Crystal & Space group & Method & Remark & Result \\
\hline
rhombohedral ScIrTe6 & R-3 & r2SCAN & - & magnetization M 0.0 μ_B/atom \\
YCuGa3 & I4mm & PBEsol & - & magnetization M 0.0 μ_B/atom \\
ThTe2 & Fm-3m & HSE06 & without LO-TO splitting & maximum zone-center phonon frequency (no LO-TO splitting) 115 cm⁻¹ \\
cubic NaGdNiH6 & F-43m & r2SCAN & - & magnetization M 0.0 μ_B/atom \\